Computed values

crystal & case & theory & remark & result \\
\hline
non-crystalline In–Ga–Zn oxide with [In]:[Ga]:[Zn] = 10:1:1 & O atom (bonded to 2 In and 1 Ga; 3.22 Å from the defect) at an O vacancy with one H 2.5 Å away (charge -1; as H on metal; the missing O was bonded to 3 In and 1 Ga; the metals nearest to the vacant site are Ga at 1.6 Å, In at 2.1 Å, In at 2.2 Å, In at 2.4 Å and In at 3.6 Å) & HSE06 on r2SCAN geometries & such values missed their lab check; a learned potential made the glass; the structure isn't a minimum in HSE06; metals trap two of the electrons, and in HSE06 such forms are almost never as stable as charge +1 & C_Q (e²qQ/h) of ¹⁷O 5.21 MHz \\
amorphous In-Zn mixed oxide with a molar In-to-Zn ratio of 1:5 & O atom (bonded to 1 In and 2 Zn; 3.78 Å from the defect) at interstitial H (charge +1; as a hydroxyl; nearest metals Zn at 2.4 Å, Zn at 2.5 Å, Zn at 2.5 Å, Zn at 2.6 Å and Zn at 2.6 Å) & HSE06 on r2SCAN geometries & such values missed their lab check; a learned potential made the glass; includes a lasting rearrangement of the glass & C_Q (e²qQ/h) of ¹⁷O 3.66 MHz \\
amorphous In-Ga mixed oxide with a molar In-to-Ga ratio of 2:1 & O atom (bonded to 1 In and 2 Ga; 3.32 Å from the defect) at interstitial H (charge -1; as a hydroxyl; nearest metals Ga at 2.6 Å, In at 2.7 Å, In at 2.7 Å, In at 2.8 Å and Ga at 3.0 Å) & HSE06 on r2SCAN geometries & such values missed their lab check; a learned potential made the glass; it may ionize in a larger cell; metals trap two of the electrons, and in HSE06 such forms are almost never as stable as charge +1 & C_Q (e²qQ/h) of ¹⁷O 6.17 MHz \\
amorphous InGaZnO$_{4}$ cooled from the melt at 3 K/ps & O atom (bonded to 3 In and 1 Zn; 3.77 Å from the defect) at an O vacancy with one H 4.4 Å away (charge +1; as H on metal; the missing O was bonded to 2 Ga and 1 Zn; the metals nearest to the vacant site are Ga at 1.8 Å, Ga at 2.0 Å, Zn at 2.7 Å, Zn at 2.9 Å and Zn at 3.2 Å) & HSE06 on r2SCAN geometries & such values missed their lab check; a learned potential made the glass; the sign means little, as η is near 1 & C_Q (e²qQ/h) of ¹⁷O 2.47 MHz \\
non-crystalline In–Ga–Zn oxide with [In]:[Ga]:[Zn] = 1:3:2 & O atom (bonded to 1 Ga and 2 Zn; 3.01 Å from the defect) at interstitial H (charge +1; as a hydroxyl; nearest metals Zn at 2.4 Å, In at 2.5 Å, Zn at 2.6 Å, Ga at 2.8 Å and Zn at 3.5 Å) & HSE06 on r2SCAN geometries & such values missed their lab check; a learned potential made the glass & C_Q (e²qQ/h) of ¹⁷O 4.86 MHz \\
non-crystalline In–Ga–Zn oxide with [In]:[Ga]:[Zn] = 1:2:1 & O atom (bonded to 2 Ga and 1 Zn at 1.83 to 2.02 Å), quenched, defect-free, sample ID 6 & r2SCAN with semicore states & such values missed their lab check; a learned potential made the glass & C_Q (e²qQ/h) of ¹⁷O 5.30 MHz \\
non-crystalline In–Ga–Zn oxide with [In]:[Ga]:[Zn] = 4:1:1 & O atom (bonded to 2 In and 1 Zn at 2.01 to 2.06 Å), quenched, defect-free, sample ID 6 & r2SCAN with semicore states & such values missed their lab check; a learned potential made the glass; the sign means little, as η is near 1 & C_Q (e²qQ/h) of ¹⁷O -5.67 MHz \\
non-crystalline In–Ga–Zn oxide with [In]:[Ga]:[Zn] = 2:1:2 & O atom (bonded to 2 In and 2 Zn; 3.37 Å from the defect) at interstitial H (charge +1; as a hydroxyl; nearest metals In at 2.6 Å, Zn at 2.7 Å, In at 2.7 Å, Ga at 2.7 Å and In at 3.0 Å) & LAK on r2SCAN geometries & such values missed their lab check; a learned potential made the glass & C_Q (e²qQ/h) of ¹⁷O -1.00 MHz \\
amorphous Ga-Zn mixed oxide with a molar Ga-to-Zn ratio of 1:1 & O atom (bonded to 3 Ga; to 2 Ga and 1 Zn without the defect; 1.54 Å from the defect) at an O vacancy (charge +2; the missing O was bonded to 2 Ga and 1 Zn; nearest metals Ga at 1.7 Å, Ga at 2.0 Å, Zn at 2.3 Å, Ga at 2.6 Å and Ga at 2.7 Å) & HSE06 on r2SCAN geometries & such values missed their lab check; a learned potential made the glass & C_Q (e²qQ/h) of ¹⁷O 5.40 MHz \\
amorphous In-Zn oxide (In:Zn = 1:2) & O atom (bonded to 2 In and 1 Zn; 3.07 Å from the defect) at interstitial H (charge -1; as H on metal; nearest metals In at 1.9 Å, Zn at 2.0 Å, In at 2.2 Å, In at 3.2 Å and In at 3.2 Å) & HSE06 on r2SCAN geometries & such values missed their lab check; a learned potential made the glass; usually not the lowest form at this charge; the sign means little, as η is near 1 & C_Q (e²qQ/h) of ¹⁷O -4.31 MHz \\
amorphous In-Zn mixed oxide with a molar In-to-Zn ratio of 2:1 & O atom (neighbours In at 2.17 Å (which has 5 O), In at 2.18 Å (4 O), In at 2.26 Å (6 O), In at 2.30 Å (6 O); 3.77 Å from the defect) at an O vacancy (charge 0; the missing O was bonded to 2 In and 1 Zn; nearest metals In at 1.5 Å, In at 1.9 Å, Zn at 2.1 Å, Zn at 3.6 Å and In at 3.6 Å) & r2SCAN & such values missed their lab check; a learned potential made the glass; includes a lasting rearrangement of the glass & C_Q (e²qQ/h) of ¹⁷O -1.47 MHz; η (EFG) 0.29 \\
non-crystalline In–Ga–Zn oxide with [In]:[Ga]:[Zn] = 3:2:1 & O atom (bonded to 4 In; 2.56 Å from the defect) at an O vacancy holding one H (charge +1; as H on metal; the missing O was bonded to 4 In; nearest metals In at 2.0 Å, In at 2.2 Å, In at 2.2 Å, In at 2.3 Å and Ga at 3.3 Å) & HSE06 on r2SCAN geometries & such values missed their lab check; a learned potential made the glass & C_Q (e²qQ/h) of ¹⁷O 2.80 MHz \\
non-crystalline In–Ga–Zn oxide with [In]:[Ga]:[Zn] = 3:1:1 & O atom (bonded to 1 In and 2 Ga; 3.79 Å from the defect) at interstitial H (charge +1; as a hydroxyl; nearest metals Zn at 2.3 Å, Zn at 2.5 Å, In at 2.6 Å, In at 2.8 Å and In at 2.8 Å) & r2SCAN & such values missed their lab check; a learned potential made the glass; includes a lasting rearrangement of the glass & C_Q (e²qQ/h) of ¹⁷O 5.45 MHz; η (EFG) 0.82 \\
amorphous In-Ga mixed oxide with a molar In-to-Ga ratio of 3:1 & O atom (bonded to 4 In; 2.94 Å from the defect) (the lower in coupling of 2 such) at an O vacancy holding two H (charge 0; as two H on metals; the missing O was bonded to 4 In; nearest metals In at 2.2 Å, In at 2.2 Å, In at 2.2 Å, In at 2.4 Å and In at 3.7 Å) & HSE06 on r2SCAN geometries & such values missed their lab check; a learned potential made the glass & C_Q (e²qQ/h) of ¹⁷O -1.95 MHz \\
amorphous Ga-Zn oxide (Ga:Zn = 5:1) & O atom (bonded to 2 Ga and 1 Zn at 1.81 to 1.92 Å), defect-free, quenched sample 7 & LAK on r2SCAN geometries & such values missed their lab check; a learned potential made the glass & C_Q (e²qQ/h) of ¹⁷O 6.44 MHz \\
non-crystalline In–Ga–Zn oxide with [In]:[Ga]:[Zn] = 1:3:6 & O atom (bonded to 1 Ga and 3 Zn at 1.86 to 2.03 Å), quenched, defect-free, sample ID 6 & r2SCAN with semicore states & such values missed their lab check; a learned potential made the glass & C_Q (e²qQ/h) of ¹⁷O 2.94 MHz \\